First-principles data

VMoN2 (space group P-3m1), +1% axial strain in the [0001] direction; DFT (r2SCAN); D(E) averaged from about 0.2 eV below to about 0.2 eV above EF: 0.483 states/eV per atom; average Fermi velocity: 4.920 10⁵ m/s; strain energy per atom: 2.062 meV per atom; uniaxial normal stress (compression negative): 7.226 GPa
CuSnO2 (space group P4/nmm); DFT (LDA); D(E) averaged from about 0.2 eV below to about 0.2 eV above EF: 0.382 states/eV per atom
ordered Ga0.6Al0.4Sb0.8As0.2 (space group R3m); r2SCAN+SOC (remark: doubtful); D(E) averaged from about 0.2 eV below to about 0.2 eV above EF: 0.018 states/eV per atom
Ni6BSi2 (space group P-62m), biaxially strained by -1% in the (0001) plane; DFT (PBE); D(E) averaged from about 0.2 eV below to about 0.2 eV above EF: 0.443 states/eV per atom; strain energy per atom: 1.016 meV per atom; average in-plane stress (σxx + σyy)/2 (tensile > 0): -1.572 GPa
hcp Au (space group P63/mmc), +5.4% shear strain between [1-100] and [0001]; DFT (PBEsol); D(E) averaged from about 0.2 eV below to about 0.2 eV above EF: 0.314 states/eV per atom; average Fermi velocity: 12.50 10⁵ m/s
T′-La2PdO4; DFT (PBEsol) (remark: doubtful); D(E) averaged from about 0.2 eV below to about 0.2 eV above EF: 0.342 states/eV per atom
TaPF (space group P3m1), -1% axial strain in the [1-100] direction; PBE+D3(BJ); D(E) averaged from about 0.2 eV below to about 0.2 eV above EF: 0.629 states/eV per atom; average Fermi velocity: 3.819 10⁵ m/s; strain energy per atom: 0.756 meV per atom; uniaxial normal stress (compression negative): -1.428 GPa
GaInNAs (space group R3m); optB88-vdW; D(E) averaged from about 0.2 eV below to about 0.2 eV above EF: 0.238 states/eV per atom; average Fermi velocity: 8.548 10⁵ m/s
ordered TiSi0.5Ge0.5 (space group P2/m); WC; D(E) averaged from about 0.2 eV below to about 0.2 eV above EF: 0.558 states/eV per atom
BiVTe4 (space group P2/m), -3.6% (001) biaxial strain, out-of-plane dimension fixed; DFT (PBEsol); D(E) averaged from about 0.2 eV below to about 0.2 eV above EF: 0.532 states/eV per atom; spin polarization ratio near the Fermi energy: 31.92 %; largest on-site spin moment: 0.976 Bohr magnetons; average in-plane stress (σxx + σyy)/2 (tensile > 0): -3.993 GPa
WRe (space group Cmmm), biaxially strained by +2% in the (100) plane; DFT (PBE); D(E) averaged from about 0.2 eV below to about 0.2 eV above EF: 0.876 states/eV per atom; average Fermi velocity: 6.498 10⁵ m/s; strain energy per atom: 16.66 meV per atom; average in-plane stress (σxx + σyy)/2 (tensile > 0): 8.206 GPa
TaVMoC3 (space group P3m1); DFT (PBE); D(E) averaged from about 0.2 eV below to about 0.2 eV above EF: 0.561 states/eV per atom
InBNAs (space group P3m1); PW91; D(E) averaged from about 0.2 eV below to about 0.2 eV above EF: 0.267 states/eV per atom
ordered Ta0.5Nb0.5N (space group Imm2), +1% axial strain in the [001] direction; DFT (PBE) (remark: doubtful); D(E) averaged from about 0.2 eV below to about 0.2 eV above EF: 0.064 states/eV per atom
Fe2RhCo (space group Cmmm); DFT (PBEsol); D(E) averaged from about 0.2 eV below to about 0.2 eV above EF: 0.943 states/eV per atom; spin polarization ratio near the Fermi energy: -64.91 %; largest on-site spin moment: 2.909 Bohr magnetons
PbTiSe3 (space group R3m), on the lattice of PbTiS3; rev-vdW-DF2; D(E) averaged from about 0.2 eV below to about 0.2 eV above EF: 0.387 states/eV per atom
AuAg2CuIn (space group R3m), at 2 GPa; DFT (r2SCAN) (remark: doubtful); D(E) averaged from about 0.2 eV below to about 0.2 eV above EF: 0.251 states/eV per atom
AgLiTcCl6 (space group R3); optB88-vdW; D(E) averaged from about 0.2 eV below to about 0.2 eV above EF: 1.191 states/eV per atom
ZrTaNb2N4 (space group P3m1); DFT (PBE); D(E) averaged from about 0.2 eV below to about 0.2 eV above EF: 0.214 states/eV per atom
PtNiSi2 (space group Pmc21); DFT (r2SCAN); D(E) averaged from about 0.2 eV below to about 0.2 eV above EF: 0.219 states/eV per atom
TaNbN (space group P4/nmm), +0.8% axial strain in the [110] direction; DFT (PBE); D(E) averaged from about 0.2 eV below to about 0.2 eV above EF: 0.523 states/eV per atom
Ag2Cu3NiIn2 (space group R3m), at 3 gigapascals; DFT (r2SCAN); D(E) averaged from about 0.2 eV below to about 0.2 eV above EF: 0.315 states/eV per atom
HfMoCSi (space group R3m); revTPSS; D(E) averaged from about 0.2 eV below to about 0.2 eV above EF: 0.438 states/eV per atom; average Fermi velocity: 3.683 10⁵ m/s
beta-tin Si (space group I41/amd); GFN1-xTB (tight binding); D(E) averaged from about 0.2 eV below to about 0.2 eV above EF: 0.533 states/eV per atom; average Fermi velocity: 8.090 10⁵ m/s; Voigt–Reuss–Hill shear modulus: 67.15 GPa; modulus of elasticity (Hill average): 169.7 GPa; relative energy (diamond lattice taken as zero): 398.9 meV per atom; Poisson's ratio (Hill): 0.264 [experimental value: Si (Fd-3m): Young's modulus 179 GPa, Poisson's ratio 0.28 (298 K); Si (phase not stated): shear modulus 66.5 GPa (isotropic average)]
ZrTe2 (space group P63/mmc); LDA (VWN) (remark: doubtful); D(E) averaged from about 0.2 eV below to about 0.2 eV above EF: 0.356 states/eV per atom
alpha-Ti (space group P63/mmc); DFT (PBEsol); D(E) averaged from about 0.2 eV below to about 0.2 eV above EF: 1.132 states/eV per atom; average Fermi velocity: 2.686 10⁵ m/s; Voigt–Reuss–Hill shear modulus: 45.08 GPa; modulus of elasticity (Hill average): 120.1 GPa; E − E_fcc: -56.43 meV per atom; Poisson's ratio (Hill): 0.332 [experimental value: shear modulus 44 GPa (α (hcp), 293 K), Young's modulus 107 GPa (>99% pure), Poisson's ratio 0.31 (polycrystal, 298 K, typical value, isotropic)]
TiTe2, 2D form; revPBE; D(E) averaged from about 0.2 eV below to about 0.2 eV above EF: 0.477 states/eV per atom
CsSb (space group F-43m); DFT (PBEsol); D(E) averaged from about 0.2 eV below to about 0.2 eV above EF: 4.916 states/eV per atom; average Fermi velocity: 0.805 10⁵ m/s; relative energy vs. the P212121 polymorph: 1234 meV per atom
NiAs-type NbS (space group P63/mmc), biaxially strained by +2% in the (0001) plane; DFT (PBEsol); D(E) averaged from about 0.2 eV below to about 0.2 eV above EF: 0.658 states/eV per atom; average Fermi velocity: 5.185 10⁵ m/s; strain energy per atom: 10.36 meV per atom; average in-plane stress (σxx + σyy)/2 (tensile > 0): 5.641 GPa
Ta5NbN3 (space group Cm); DFT (LDA); D(E) averaged from about 0.2 eV below to about 0.2 eV above EF: 0.352 states/eV per atom
PtNiAl3 (space group P3m1); DFT (r2SCAN); D(E) averaged from about 0.2 eV below to about 0.2 eV above EF: 0.190 states/eV per atom
HfNbGe2Si2 (space group C2); DFT (PBEsol); D(E) averaged from about 0.2 eV below to about 0.2 eV above EF: 0.283 states/eV per atom